{"compound": "La2MoO5", "space_group": "P4/m", "method": "r²SCAN", "bulk modulus [GPa]": 140}
{"compound": "Zr5MnSb2", "space_group": "I4/mcm", "method": "r²SCAN", "elongation of the equilibrium shape": 1.17, "flatness of the equilibrium shape": 1, "share of the equilibrium shape on its main form of face [%]": 27, "mean surface energy of the equilibrium shape [J/m²]": 1.481, "formation energy of a 5 nm particle [eV per atom]": -0.347, "sphericity of the equilibrium shape": 0.96}